DFT results

formula; symmetry; system; theory; remark; result
CaAuCuGe2; I-4m2; (100) surface, 4.2 Å film; DFT (LDA); doubtful: it includes the strain energy of another functional's geometry; E_surf 1.19 J/m^2
PdCo₄Hf₅; P4/mmm, tetragonal; -; vdW-DF2; -; "density of states within about 0.2 eV of the Fermi energy 0.924 states/eV per atom; degree of spin polarisation around EF 1.48 %; maximum spin magnetic moment on a single atom 0.866 Bohr magnetons"